Formula  Case  Method  Remark  ΔE$_B$(O 1s) with respect to the pristine-film O average [eV]
amorphous InGaZnO$_4$ with a low mass density of 5.24 g cm⁻³  O atom (neighbours Zn at 1.91 Å (which has 3 O), Ga at 1.91 Å (3 O), Zn at 1.92 Å (4 O), Zn at 2.11 Å (4 O); 2.74 Å from the defect) at an O vacancy (charge 0; the missing O was bonded to 1 In, 1 Ga and 1 Zn; nearest metals In at 1.4 Å, Ga at 1.4 Å, Zn at 2.6 Å, Zn at 3.4 Å and Zn at 3.5 Å)  HSE06 ΔSCF on r²SCAN geometries  not checked against measurements; a learned potential made the glass  0.37